otherwise clean InAs(110), reaction H* → H(g) (desorption of a radical) at a surface In atom, a neighbouring As bears nothing, 1.57 nm² cell
functional: r²SCAN+rVV10
remark: not checked against measurements
desorption energy: 1.39 eV

3C-SiC(001)-2×1 with the rest of the surface covered by H, reaction CH3* → CH3(g) (desorption of a radical) at a surface Si atom, neighbouring Si site occupied by H, cell area 1.52 nm²
functional: ωB97M-V//r²SCAN+rVV10
remark: not checked against measurements
desorption energy: 3.83 eV

otherwise H-covered diamond(110), reaction Cl* → Cl(g) (desorption of a radical) at a surface C atom, a neighbouring C bears H, 1.07 nm² cell
functional: r²SCAN+rVV10
remark: not checked against measurements
desorption energy: 3.12 eV